TcAlGe (space group C2/m) / r2SCAN / theoretical minimum direct energy gap 0.99 eV
NbSe (space group P-6m2) / PBE / total magnetic moment per atom 0.00 μB/atom